formula  symmetry  system  observed  method  work function [eV]
Ge<sub>2</sub>PtS<sub>2</sub>  No. 148  (02-21) surface plane  -  r2SCAN+rVV10  5.06
corundum-type V2O3  R-3c  (11-20) surface  V2O3 (R-3c): work function = 4.9 eV (photoemission spectroscopy)  DFT-r2SCAN  4.30
Bi<sub>2</sub>Nd  No. 63  (131) surface plane  -  r2SCAN+rVV10  3.93
HfN<sub>2</sub>Y  No. 227  (100) surface plane  -  DFT-r2SCAN  1.63
Ag<sub>2</sub>Au<sub>3</sub>Rb  No. 191  (11-21) surface plane  -  DFT-r2SCAN  3.52
Ni3CuGe6  I4/mmm  (111) surface, no spin  -  DFT-r2SCAN  4.56
Ni<sub>5</sub>Si<sub>3</sub>  No. 38  (100) surface plane, spin-restricted  -  DFT-r2SCAN  4.70
As<sub>4</sub>GeMn<sub>3</sub>  No. 121  (100) surface plane  -  DFT-r2SCAN  4.97